Computed values

Task: estimate the r2SCAN+rVV10 result for an unsupported 10-cation-layer (111) slab cleaved from ferroelectric o-ZrO2 (Pca21) (polar axis c, bare) (remark: not checked against measurements).
Answer: layer-resolved ECoN, cation layer 7 from the positive (P+) polar surface 6.5, layer-resolved ECoN, cation layer 8 from the positive (P+) polar surface 6.5, layer-resolved ECoN, cation layer 9 from the positive (P+) polar surface 6.6 and layer-resolved ECoN, cation layer 10 from the positive (P+) polar surface 5.6